First-principles data

## O-covered Pt(111) at a coverage of 11.2 O atoms/nm², starting from the clean surface, surface area of 0.80 nm² per cell
r²SCAN+rVV10 results
remark: a rebuilt layer, which a real surface needn't reach; from a provisional projection; r2SCAN+rVV10's magnetism here may be an artefact
mean ICOHP of the intact back bonds to Pt before the modification (surface Pt bonded to 2 O of the added atoms): -1.08 eV
mean ICOHP of the intact back bonds to Pt after the modification (surface Pt bonded to 2 O of the added atoms): -0.86 eV